bimolecular oxidative-addition reaction between IrH(PF3)3(g) and SiH4(g) producing IrH2(SiH3)(PF3)3(g) | ωB97X-D3(BJ) | distance in the product between the formerly bonded Si and H atoms 2.64 angstrom | Mayer bond order (MBO) of the cleaved Si–H bond in the product 0.09 | product Ir-Si bond length (bond formed by the reaction) 2.42 angstrom | Mayer bond order (MBO) of the newly formed Ir–Si bond in the product 0.74 | product Ir-H bond length (bond formed by the reaction) 1.62 angstrom | Mayer bond order (MBO) of the newly formed Ir–H bond in the product 0.73